DFT-r2SCAN predicts that the (111) La2CoCuGe2N2 surface (space group P-4m2) (remark: on (111), nearest to N) has a r²SCAN barrier height ΔE‡ for dissociating adsorbed NH3 of 0.68 eV and a DFT-r2SCAN transition-state energy for bond cleavage in NH3 of -0.15 eV.

DFT-r2SCAN predicts that the (101) ScCu14Al surface (space group P4/mmm) (remark: on the ScCu7 side of (101), N next to Sc, H to Cu and Sc) has a r²SCAN barrier height ΔE‡ for dissociating adsorbed NH3 of 1.01 eV, a DFT-r2SCAN transition-state energy for bond cleavage in NH3 of -0.27 eV and a DFT-r2SCAN energy of side-by-side NH3 dissociation products of -1.01 eV.

DFT-r2SCAN predicts that the (0001) surface of CaZnSi (space group P63/mmc) (remark: on (0001), N next to Ca, H to Ca and Si) has a r²SCAN barrier height ΔE‡ for dissociating adsorbed NH3 of 0.60 eV, a DFT-r2SCAN transition-state energy for bond cleavage in NH3 of -0.26 eV and a DFT-r2SCAN energy of side-by-side NH3 dissociation products of -1.70 eV.

DFT-r2SCAN gives the (101) HfTi3C3N surface (space group Pm) (remark: on the HfTi3C2N2 side of (101), N next to Hf, H to C and Hf) a r²SCAN barrier height ΔE‡ for dissociating adsorbed NH3 of 0.79 eV and a DFT-r2SCAN transition-state energy for bond cleavage in NH3 of -0.14 eV.

DFT-r2SCAN predicts that the (101) surface of TiNi14Si (space group P4/mmm) (remark: on the TiNi7 side of (101), N next to Ti, H to Ni and Ti) has a r²SCAN barrier height ΔE‡ for dissociating adsorbed NH3 of 0.81 eV and a DFT-r2SCAN transition-state energy for bond cleavage in NH3 of -0.5 eV.

DFT-r2SCAN gives the (10-110) CaHf4CN4 surface (space group R-3m) (remark: on (1 0 −1 10), N next to Ca, H to Ca and N) a r²SCAN barrier height ΔE‡ for dissociating adsorbed NH3 of 0.68 eV and a DFT-r2SCAN transition-state energy for bond cleavage in NH3 of -0.22 eV.

DFT-r2SCAN gives the (10-14) surface of Sc2CO (space group R-3m) (remark: on (10−14), N next to Sc, H to C and Sc) a r²SCAN barrier height ΔE‡ for dissociating adsorbed NH3 of 0.46 eV and a DFT-r2SCAN transition-state energy for bond cleavage in NH3 of -0.33 eV.

DFT-r2SCAN predicts that the (001) surface of La5CTe4 (space group I4/m) (remark: on (001), N next to La, H to C and La) has a r²SCAN barrier height ΔE‡ for dissociating adsorbed NH3 of 0.42 eV and a DFT-r2SCAN transition-state energy for bond cleavage in NH3 of -0.43 eV.

DFT-r2SCAN gives the (101) surface of ScGeO (space group P4/nmm) (remark: on (101), N next to Sc, H to O) a r²SCAN barrier height ΔE‡ for dissociating adsorbed NH3 of 1.22 eV, an E_a(NH3(g) dissociative adsorption, r2SCAN) of 0.26 eV and a DFT-r2SCAN transition-state energy for bond cleavage in NH3 of 0.26 eV.